DFT results

formula & symmetry & case & theory & remark & result & lab value \\
\hline
triclinic I2 Nb1 S1 Se1 & P$\bar{1}$ & two-dimensional crystal, 1L & optB88-vdW & - & electron affinity 3.93 eV & - \\
tetragonal Os2 Si2 Y1 & I4/mmm & neutral osmium self-interstitial, 25-atom cell, μ$_i$ = μ$_i$(pure element) & optB86b-vdW & doubtful: it includes the strain energy of another functional's geometry & formation energy 4.10 eV & - \\
triclinic As3 Bi1 La6 Te2 & P$\bar{1}$ & lutetium dopant on a lanthanum site (next to 3 As, 2 Bi and 1 Te), substituted fraction x = 1/18 & r2SCAN+SOC & doubtful: it includes the strain energy of another functional's geometry & substitution energy 0.85 eV & - \\
orthorhombic Al1 As6 In6 P1 & Imm2 & sulfur dopant on an arsenic site (site 3 of 3), substituted fraction x = 1/12 & vdW-DF3-opt2 & - & substitution energy -0.25 eV & - \\
alpha-strontium metasilicate & - & silver dopant on a strontium site (site 2 of 2), substituted fraction x = 1/6 & DFT (PBEsol) & - & substitution energy 8.18 eV & - \\
rhombohedral Pd2 Pt1 Sc4 Zn1 & R$\bar{3}$m & lutetium dopant on a scandium site (14-fold site), substituted fraction x = 1/16 & HSE06 hybrid DFT & doubtful: it includes the strain energy of another functional's geometry & substitution energy 0.08 eV & - \\
wurtzite-derived beryllium silicon nitride & - & tellurium dopant on a beryllium site, substituted fraction x = 1/8 & r2SCAN meta-GGA & - & substitution energy 11.08 eV & - \\
tetragonal C2 Cr1 Ta1(110) & P4/mmm & 10.8 Å thick & r2SCAN+SOC & - & net magnetic moment 0.60 μB per atom & - \\
Ni2Cu3Al3 & P-62m & In substituting for Al, 1 in 9 & HSE06 hybrid DFT & - & density of states within about 0.4 eV of the Fermi level 0.214 states/eV per atom & - \\
Pd1 Ti2 & - & slab model of the (101) surface, ca. 12 Å thick, outermost titanium exchanged for bismuth & r2SCAN meta-GGA & - & work function 4.40 eV & - \\
monoclinic Hf1 Pt1 Se2 Te2 & Cm & two-dimensional crystal, 3-layer slab & r2SCAN+D3(BJ) & - & mean distance to the nearest neighbour 2.606 Å; height between the outermost atoms 16.12 Å; mean spacing of the layers 6.359 Å & - \\
monoclinic La4 Ru1 Zn2 & C2/m & - & HSE06 hybrid DFT & - & density of states within about 0.4 eV of the Fermi level 0.688 states/eV per atom & - \\
trigonal silver aluminum sulfide & P3m1 & - & HSE12 & - & computed widest gap near the Fermi level 3.199 eV; computed gap between filled and empty levels 3.199 eV & AgAlS2 (chalcopyrite, I-42d): band gap = 3.13 eV \\
orthorhombic Ir5 Ti1(100) & Cmmm & 7.6 Å thick & rev-vdW-DF2 & - & computed band gap 0.00 eV & - \\
CsRb3KNaAs2 & P3m1 & - & r2SCAN meta-GGA & - & formation energy -0.44 eV per atom & - \\
monoclinic Ga1 In6 Sn2(100) & C2/m & 12.4 Å thick & DFT (PBEsol) & - & surface energy 0.53 J/m² & - \\